First-principles data

Within DSH, RbAsH4 (space group C2, monoclinic) is found to have a calculated VBM–CBM gap of 3.88 eV. ZnPtVLi (space group F-43m, cubic) was studied in DFT-PBEsol, where its polycrystalline shear modulus in the Voigt-Reuss-Hill approximation equals 71.55 GPa, its modulus of elasticity (Hill average) equals 186.5 GPa, its elastic stiffness constant C11 equals 201.4 GPa, its elastic stiffness constant C12 equals 136.5 GPa, its elastic stiffness constant C44 equals 120.6 GPa and its Hill-averaged Poisson ratio equals 0.303. Within DFT-HSE06, OsBaF6 (space group R-3m, rhombohedral) (5 GPa) is found to have a lattice parameter a of 7.383 angstrom, a unit-cell edge length c of 7.101 angstrom, a ρ_calc of 6.562 g/cm3, a mean NN distance of 2.029 angstrom, a shortest Ba nearest-neighbour distance of 2.723 angstrom and a longest Ba bond length in the first coordination shell of 2.841 angstrom. Within SCAN+rVV10, Sn3CuCo (space group P63mc, hexagonal) (remark: doubtful: it includes the strain energy of another functional's geometry) is found to have a ΔE_f of 0.00 eV/atom. Within PET-OMat-S (machine-learned potential), Co5IrMo2 (space group Amm2, orthorhombic) (+2.25% shear deformation between [010] and [100]) is found to have an elastic strain energy of 2.048 meV/atom and a shear stress of 2.452 GPa. A sheet of Ge2S3Te (+1.6% biaxial strain in its plane) was studied in r2SCAN+rVV10, where its calculated VBM–CBM gap equals 0.00 eV. Within PET-OMAD-S (machine-learned potential), WPt5 (space group P-62m) is found to have a minimum optical phonon frequency ω_min at the Γ point (imaginary modes negative) of 72.00 cm-1. Within DFT-r2SCAN, Na2BrI (space group R-3m, rhombohedral) (P2/m site ordering, fraction of unlike pairs = 50%) is found to have a relative energy vs. R-3m ordering of -0.001 meV/atom.